DFT results

r²SCAN run on tetragonal Na₂TeCl₂Br₄ in I4/m (remark: doubtful: it relaxed to a cell whose proportions differ from the given one's by over 8%) finished: electron effective mass = 1.36 electron masses
r²SCAN run on SrSiN2 in I-42d finished: electron effective mass = 1.06 electron masses
TPSS run on tetragonal K₂MoF₅ (potassium molybdenum fluoride) in P4/mmm (remark: not the ground state; doubtful) finished: electron effective mass = 3.05 electron masses
rev-vdW-DF2 run on Zn2SnSiO6 in R3 finished: electron effective mass = 0.26 electron masses
r²SCAN+rVV10 run on triclinic SnC₂N₂Se₂ in P-1 finished: electron effective mass = 1.17 electron masses
LDA run on cubic Mg-Ti-Ir-Tl compound MgTiIrTl in F-43m finished: electron effective mass = 2.08 electron masses
PBEsol run on tetragonal Cs₂CuAuCl₆ (cesium copper gold chloride) in I4/mmm (remark: doubtful: two programs disagree under PBEsol) finished: electron effective mass = 0.28 electron masses
PBEsol run on InAlGa2Sb4 in I-4 (remark: doubtful: the gap is so narrow that the bands may be inverted) finished: electron effective mass = 0.02 electron masses
r²SCAN run on monoclinic MgCdZnSe₂S in C2 finished: electron effective mass = 0.17 electron masses
rev-vdW-DF2 run on tetragonal InGaAlBSb₄ in I-4 (remark: doubtful: the gap is so narrow that the bands may be inverted) finished: electron effective mass = 0.02 electron masses
r²SCAN run on tetragonal Rb₂CaMgAs₂ (rubidium calcium magnesium arsenide) in P-4m2 finished: electron effective mass = 0.19 electron masses
HSE06 run on monoclinic ScBiO₄ (scandium bismuth oxide) in P2/c finished: electron effective mass = 0.41 electron masses
r²SCAN run on In3AlP3Sb in R3m finished: electron effective mass = 0.11 electron masses
PBEsol run on hexagonal LaLuO₃ (lanthanum lutetium oxide) in P6₃/mmc finished: electron effective mass = 0.43 electron masses
SCAN+rVV10 run on tetragonal BeAg₂SiSe₄ in I-4 finished: electron effective mass = 0.16 electron masses
LDA run on LaYTl2Te3S in Pm (remark: doubtful) finished: electron effective mass = 0.75 electron masses
PBEsol run on cubic NaLi₂P (sodium lithium phosphide) in Fm-3m finished: electron effective mass = 0.31 electron masses
AM05 run on InAlBAs3 in Cm finished: electron effective mass = 0.32 electron masses
PBEsol run on cubic Mg₃HgSe₄ (magnesium mercury selenide) in P-43m finished: electron effective mass = 0.13 electron masses
PBEsol run on monoclinic Rb₂InSbTe₄ in P2/m (remark: doubtful: the gap is so narrow that the bands may be inverted) finished: electron effective mass = 0.31 electron masses
r²SCAN run on monoclinic As₃PS₆ in Pm finished: electron effective mass = 0.30 electron masses
LDA run on BaCaF4 in I41/amd finished: electron effective mass = 0.50 electron masses
r²SCAN+D3(BJ) run on tetragonal Au₂BrI in P4₂cm finished: electron effective mass = 0.50 electron masses
r²SCAN+D3(BJ) run on Sc6S2Se2Te5 in C2/m (remark: doubtful) finished: electron effective mass = 0.60 electron masses
PBEsol+D3 run on tetragonal Cs₂BaSrCl₆ (cesium barium strontium chloride) in P4/m finished: electron effective mass = 0.41 electron masses
MS-PBEl run on Zn3PI3 in Pm finished: electron effective mass = 0.19 electron masses
r²SCAN+D4 run on Sr2AgAuO4 in C2/m finished: electron effective mass = 0.36 electron masses
PBEsol run on orthorhombic Ga₂Al₅P₇ (gallium aluminum phosphide) in Imm2 (remark: doubtful) finished: electron effective mass = 0.33 electron masses
r²SCAN run on rhombohedral NaIBr₂ in R-3m finished: electron effective mass = 0.44 electron masses
rVV10 run on monoclinic In₂Al₄Se₅S in Cm finished: electron effective mass = 0.27 electron masses
r²SCAN run on Na2YScTe4 in P2/m (remark: doubtful) finished: electron effective mass = 0.60 electron masses
r²SCAN run on cubic Ca₂CdTeO₆ in Fm-3m finished: electron effective mass = 0.28 electron masses